First-principles data

Within r²SCAN-D4//ωB97X-D3(BJ), the gas-phase dissociative electron attachment e⁻ + 1,4-C6H4F2 → C6H3F2 (SMILES Fc1[c]cc(F)cc1) + H⁻ (parent molecule: 1,4-difluorobenzene) (remark: not checked against measurements) is found to have a thermochemical threshold E<sub>th</sub>(0 K) of 4.01 eV.
the gas-phase ion-pair formation e⁻ + AlMe2(OCH2CF3) → AlMe(OCH2CF3)⁺ (rearranged) + CH3⁻ + e⁻ was studied in ωB97M-V//ωB97X-D3(BJ) (remark: not checked against measurements), where its thermochemical threshold E<sub>th</sub>(0 K) equals 9.54 eV.